Calculated properties

WMoS2Se2 [P-6m2] by PBEsol+D3(BJ)-ATM → electron effective mass 0.44 mₑ
rhombohedral LiNbO3 [R3c], biaxial ε∥ = +1.5%, (0001) plane by SCAN (remark: doubtful) → electron effective mass 1.16 mₑ
ScInN2 [R-3m], uniaxial strain ε = +1.5% along [0001] by DFT-PBE → electron effective mass 0.40 mₑ
Li4CaSe2I2 [P4/mmm] by DFT-PBEsol → electron effective mass 0.62 mₑ